DFT results

| Compound | System | Method | Remark | ΔETS relative to the clean surface (gas-phase reference for both) [eV] |
|---|---|---|---|---|
| SiH(CH₃)₃* decomposition into SiH(CH₃)₂* and CH₃* on the Ru(0001) surface carrying 2.5 acac groups per nm² | 1.59 nm² cell, acac: acetylacetonate | optB88-vdW//rev-vdW-DF2 | the same calculation in rev-vdW-DF2 missed its lab check on clean surfaces' barriers; the saddle has no imaginary mode on a rigid slab; DFT didn't follow the whole path; an earlier saddle may be higher; the clean surface's cell may differ in width | -0.26 |